Calculated properties

We ran r2SCAN on CaPdF5 (No. 71) and found that its density is 3.68 g/cm³.

We ran r2SCAN on MnCo5 (No. 189) and found that its density is 8.60 g/cm³.

We ran r2SCAN on Ca3Cu2Si4O14 (No. 15) (remark: elastically unstable) and found that its density is 3.59 g/cm³.

We ran r2SCAN+rVV10 on La2Co (No. 12) (remark: elastically unstable) and found that its density is 6.72 g/cm³.

When Zn2In2Sn (P2/m) is calculated with r2SCAN (remark: elastically unstable), the density is 7.08 g/cm³.

When NaSm(SeO3)(SeO4) (No. 14) is calculated with r2SCAN, the density is 4.85 g/cm³.

When digenite (Cu9S5) is calculated with r2SCAN, the density is 5.90 g/cm³. Experiment gives Cu9S5 (digenite, Fm-3m) a density of 5.715 g/cm³ (X-ray cell).

When Y3Pd8Zn (R3m) is calculated with r2SCAN, the density is 9.03 g/cm³.